Computed values

RPBE gives Al2NP in P3m1 (remark: without LO-TO splitting) an ω_max(Γ) of 620 cm⁻¹.
CHGNet 0.3.0 (machine-learned potential) predicts that TiV2NbO8 in Cmmm ([100] axis strained uniaxially by -0.5%) has a V/N of 11.0 A^3/atom.
PET-MAD-S 1.6 (machine-learned potential) gives SiGe3O8 in C2 (-0.8% biaxial strain in the (010) plane) a V/N of 14.4 A^3/atom.
AM05 gives Ga5AlSb6 in P3m1 a V/N of 29.2 A^3/atom.
BLYP gives HfW2TiO8 in P2/m a net spin moment of 0.05 Bohr magnetons per atom.
PBE predicts that RbScHf2O6 in Amm2 (pressurized to 5 GPa) has a hole eff. mass (directional harmonic avg.) of 1.799 m₀.
SCAN gives LaAg2 in P6/mmm (in the LaZn2 lattice) an electronic DOS in a window of about ±0.2 eV centered on the Fermi energy of 0.657 states/eV per atom and a mean carrier speed at the Fermi energy of 5.154 10⁵ m/s.
r²SCAN+D3(BJ) predicts that ZrSnTe4 in P-3m1 (remark: without LO-TO splitting) has an ω_max(Γ) of 212 cm⁻¹.